Calculated properties

Crystal; Space group; Theory; Cell volume per atom [Å^3/atom]
W₂Ta₂S₇Te; P3m1, trigonal; r²SCAN+D3(BJ); 19.3